{"formula": "4H-SiC", "case": "vanadium on the carbon site, 4H structure, vanadium shifted off the quasicubic carbon site to an interstitial-like position next to the vacancy, 1×10²⁰ defects per cm³ in the +3 charge state, ignoring scattering by free carriers", "xc": "PBEsol (partly with r2SCAN force constants) + T-matrix and Boltzmann transport", "remark": "the same calculation in r2SCAN missed its lab check on dopants that give free carriers; the defect's scattering is probably a little low; from a small supercell, whose images affect the defect strongly", "κ_lat perpendicular to c at room temperature [W/mK]": 132, "lattice contribution to the thermal conductivity in the c direction at room temperature [W/mK]": 127}
{"formula": "GaAs", "case": "silver on the gallium site (Ag(Ga)), charge -2, defect conc. 1E20 cm-3, w/o free-carrier scattering", "xc": "PBEsol (partly with r2SCAN force constants) + T-matrix and Boltzmann transport", "remark": "the same calculation in r2SCAN missed its lab check on dopants that give free carriers", "κ_lat at room temperature with the defects modeled as pure mass disorder [W/mK]": 32.0}
{"formula": "rhombohedral GaInZnO4", "sg": "R3m, no. 160", "case": "calcium on the indium site (Ca(In)), ordered approximant, 1e20 defects/cc, each with charge -1, excl. free-carrier scattering, directional avg.", "xc": "HSE06 (partly with r2SCAN force constants) + T-matrix and Boltzmann transport", "remark": "the same calculation in r2SCAN missed its lab check on dopants that give free carriers; the real, disordered material conducts heat much less well", "κ_lat at room temperature with the defects modeled as pure mass disorder [W/mK]": 23.9}
{"formula": "alpha-Ga2O3", "sg": "R-3c, no. 167", "case": "molybdenum on the gallium site (Mo(Ga)), charge state +3, free-carrier scattering neglected, defect concentration 1 × 10²⁰ cm⁻³, directionally averaged", "xc": "HSE06 (partly with r2SCAN force constants) + T-matrix and Boltzmann transport", "remark": "the same calculation in r2SCAN missed its lab check on dopants that give free carriers; the defect's scattering is probably a little low; the change in the bonds probably reaches beyond the atoms calculated", "LTC at room temperature with the defect modelled solely by changes in interatomic force constants [W/mK]": 12.4}